[PBEsol] TaSiC2 (P-4m2, No. 115): volume = 12.2 Å³ per atom
[rigid-ion Morse (force field)] Ba2SrTi3O9 (barium strontium titanium oxide) (Cmmm, No. 65), under biaxial strain of +3% in the (001) plane: volume = 12.9 Å³ per atom
[r²SCAN] Co-Rh compound Co5Rh (Pmm2, No. 25): volume = 11.4 Å³ per atom
[PBEsol] CoPd2NiGe4 (Pm), -1% biaxial strain in the (001) plane: volume = 14.3 Å³ per atom